DFT results

Formula  Symmetry  System  Theory  Remark  Result  experiment
Y2RuAgC (yttrium ruthenium silver carbide)  P4/mmm  -  optB88-vdW  -  near-Fermi-level density of states (DOS, window half-width ≈ 0.4 eV) 0.458 states/eV per atom  -
Ti-Nb compound TiNb2  I4/mmm  Nb_{Ti}^0, supercell of 27 atoms  AM05  -  near-Fermi-level density of states (DOS, window half-width ≈ 0.4 eV) 1.566 states/eV per atom  -
Ta-Fe-Rh-Zn compound TaFeRhZn  F-43m  Sn_{Ta}, 1 of 8 replaced  PBEsol  -  substitution energy E_sub 0.83 eV  -
ordered Cs0.5Li0.5CuBr2  I222  -  MS0  -  calculated band-gap energy 2.64 eV  -
Pt2AgB (platinum silver boride)  R3m  (11-20) face, 9.1 Å thin film  HSE06  doubtful: it includes the strain energy of another functional's geometry  surface formation energy 1.38 J/m^2  -
Sc2In2S (scandium indium sulfide)  R-3m  In_{Sc}^0, 35 atoms per supercell, pure elements as reference  r2SCAN  -  defect formation energy 1.56 eV  -
cuprite Cu2O  -  -  HSE06  -  calculated largest Eg near the Fermi energy 2.153 eV; calculated energy gap between occupied and unoccupied states 2.153 eV  band gap 2.17 eV (cuprite)
Mn-Pd-Pt-Zn compound MnPd2Pt2Zn3  Pmmm  -  HSE06  -  isotropic Poisson ratio (VRH) 0.319; longitudinal sound speed in the polycrystalline material 4.490 km s⁻¹; shear sound speed (polycrystalline) 2.317 km s⁻¹; Debye temperature derived from elastic moduli 316.7 K  -
ZrTiGe (zirconium titanium germanide)  P-62m  (10-10) face, 12.2 Å thin film  r2SCAN  -  average nearest-neighbor distance 2.677 Å; slab thickness d between the centres of the outermost atoms 10.77 Å; shortest interatomic distance 2.575 Å  -
K2OsBr6 (potassium osmium bromide)  C2/m  (110) face, 5.9 Å thin film  PBEsol  -  work function 5.17 eV  -
In4NP3  P3m1  (11-20) surface, 6.0 Å film  BEEF-vdW  -  EA 4.65 eV  -
Ca-Mg-Y compound Ca2Mg5Y  I4/mmm  H_{i}^0, supercell of 32 atoms  r2SCAN  -  near-Fermi-level density of states (DOS, window half-width ≈ 0.4 eV) 0.608 states/eV per atom  -
BaTiF6 (barium titanium fluoride)  R-3m  -  HSE06  -  calculated lowest direct band-gap energy E_dir 6.948 eV  -
Cd3Pb5Sn2Se4Te6  C2  -  r2SCAN  -  calculated density 7.340 g/cm³; average nearest-neighbor distance 2.982 Å; length of lattice vector a 7.615 Å; unit-cell edge length b 22.20 Å; lattice constant c 7.618 Å; lattice parameter β (conventional cell) 108.9 °  -
Y-Ni-In-Sn compound Y3NiIn3Sn2  P-62m  (10-10) face, 19.5 Å thin film  vdW-DF2  -  work function 3.28 eV  -
ScGe (scandium germanide)  P21/m  -  LDA  -  near-Fermi-level density of states (DOS, window half-width ≈ 0.4 eV) 0.534 states/eV per atom  -
ZrCrB (zirconium chromium boride)  P4/nmm  -  r2SCAN  -  near-Fermi-level density of states (DOS, window half-width ≈ 0.4 eV) 0.593 states/eV per atom  -
Li3Nb2VCo3Al3  Cc  -  PBEsol  -  mean atomic volume 12.8 Å³ per atom  -
Sc-Ru-Ga compound ScRuGa  P-62m  V_{Ga}^0 (next to 3 Ru and 6 Sc), 27 atoms per supercell, pure elements as reference  r2SCAN+SOC  -  defect formation energy 2.17 eV  -
CaBi2O4  C2/m  (001) surface, 6.1 Å film  PBEsol  -  calculated lowest direct band-gap energy E_dir 2.539 eV  -
Ti-Rh-Pd compound Ti4RhPd  P4/mmm  V_{Rh}^0, 54 atoms per supercell, pure elements as reference  LAK  doubtful: it includes the strain energy of another functional's geometry  defect formation energy 2.65 eV  -
Ca3ZnAl3Ge2 (calcium zinc aluminum germanide)  P-62m  (10-10) face, 12.1 Å thin film  r2SCAN  -  surface formation energy 0.93 J/m^2  -
CeH2P2O6  P-3m1  free-standing 2D crystal, 1L  MACE-MPA-0+D3(BJ) (machine-learned potential)  -  E_f -2.24 eV per atom  -
wurtzite MgSe  -  Sb_{Mg}, 1 of 24 replaced  AM05  doubtful  calculated largest Eg near the Fermi energy 1.193 eV  undoped MgSe (zinc blende, F-43m): band gap 4.05 eV (300 K)